| Formula | Case | Functional | Remark | Distance from Ir to its nearest atom [Å] |
|---|---|---|---|---|
| an extra Ir atom in amorphous GeSe | charge +2, mean over cells' lowest sites | r2SCAN meta-GGA | this method missed its lab check; a learned potential made the glass; charge or spin leaves the guest in some cells | 2.38 |